Calculated properties

Q: What does r2SCAN give for ScAlN2(1 1 0) surface (P4/mmm, #123) (slab thickness = 17.2 Å)?
A: The γ_surf is 1.11 J/m².

Q: What does PBEsol give for RuNi3(1 0 0) surface (Pmmn, #59) (slab thickness = 8.2 Å)?
A: The γ_surf is 2.33 J/m².

Task: estimate the PET-OMat-S (machine-learned potential) result for the (110) surface of Li3Sb (Fm-3m) (4.6 Å film).
Answer: γ_surf 0.48 J/m²

Task: estimate the SevenNet-0 (machine-learned potential) result for cementite-type Pd3P(0 1 0) surface (slab thickness = 11.1 Å).
Answer: γ_surf 1.03 J/m²